tetragonal TiNbRhH₂ (space group No. 129) by r²SCAN (remark: the magnetic order is undecided) => net magnetic moment μ 0.0 μB/atom